formula & system & theory & remark & result \\
\hline
OH-functionalized amorphous SiO$_{2}$ at 4.1 OH/nm² & etch step (*O)SiF3 + H2(g) → *OH + SiHF3(g) (H2 breaking the last Si-O back bond; once the site has reacted with 2 HF), Si center with bond distances of 1.56, 1.57 and 1.57 Å to F and 1.60 Å to O before reaction, 1.60 Å bond cleaved, 1.45 nm² simulation cell & RPBE//r2SCAN+rVV10 & r2SCAN+rVV10 missed its lab check on barriers; one patch of a glass that a learned potential made; one site of one small amorphous model; the surface is metastable, as it has a lower form & activation barrier (from the adsorbed state) 2.42 eV; transition-state energy (relative to the separated reactants) 2.44 eV; reverse barrier (from the adsorbed products) 1.69 eV \\
otherwise H-terminated Si(001)-(2×1) with nonrebonded SB steps & reaction SiH3CH3(g) → SiH3* + CH3* (dissociative adsorption) at two neighbouring atoms of a step's edge (bare Si and bare Si), 4.73 nm² supercell & r2SCAN+rVV10 & this method missed its lab check on barriers; a spin crossing wasn't calculated & activation barrier (from the adsorbed state) 1.18 eV; transition-state energy (relative to the separated reactants) 0.91 eV; reverse barrier 3.14 eV; overall barrier (largest rise from any state to a later one) 1.18 eV \\